crystal & system & method & remark & result \\
\hline
three-step thermal ALD of TaSi$_2$ with TaI$_5$, SiH$_4$ and H$_2$ pulses, in that order, on Si-terminated TaSi$_2$(10$\bar{1}$2) & doses: 10 Pa for 2 s then 100 Pa for 10 s then 100 Pa for 10 s, with 5 s purges & a mean-field microkinetic model on optB88-vdW//rev-vdW-DF2 (worse than guessing on published processes) & this model missed its lab check; growth from the precursor alone may be false; some by-products' volatility is assumed; saturation is unsure, as dense layers rebuild the surface; no growth of TaSi2; that may be false, as this functional puts deposition too far uphill; the outcome rests on a by-product's vapour pressure, which is very unsure & net Si atom uptake per ALD cycle at 200 °C 0.20 atoms/nm²; net Ta atom uptake per ALD cycle at 200 °C 0.10 atoms/nm² \\
thermal ALD of TiSi2 on Si-terminated C54-TiSi2(111) from TiCpCl3, then SiHCl3, then H2 & doses: 10 Pa for 2 s then 100 Pa for 10 s then 100 Pa for 10 s, with 5 s purges & a mean-field microkinetic model on r2SCAN+rVV10//rev-vdW-DF2 (worse than guessing on published processes) & this model missed its lab check; the model has no sink for the precursor's carbon, so any that stays limits growth; saturation is unsure, as dense layers rebuild the surface; no growth of TiSi2, with solid SiC favoured; that may be false, as this functional puts deposition too far uphill & net Si atom uptake per ALD cycle at 200 °C 0.00 atoms/nm²; net Ti atom uptake per ALD cycle at 200 °C 0.00 atoms/nm²; net Si atom uptake per ALD cycle at 300 °C 0.00 atoms/nm²; net Ti atom uptake per ALD cycle at 300 °C 0.00 atoms/nm² \\
thermal ALD of WSi$_2$ on the Si-terminated (112) face of WSi$_2$ in its tetragonal structure (W(C$_6$H$_6$)$_2$ pulse then Si$_2$H$_6$ pulse) & doses: 10 Pa for 2 s then 100 Pa for 10 s, with 5 s purges & a mean-field microkinetic model on r2SCAN+rVV10//rev-vdW-DF2 (worse than guessing on published processes) & this model missed its lab check; the model has no sink for the precursor's carbon, so any that stays limits growth; saturation is unsure, as dense layers rebuild the surface; no growth of WSi2, with solid SiC favoured; that may be false, as this functional puts deposition too far uphill; the lack of growth may be false, as a ligand can't leave in the model & net Si atom uptake per ALD cycle at 100 °C 0.00 atoms/nm²; net W atom uptake per ALD cycle at 100 °C 0.00 atoms/nm² \\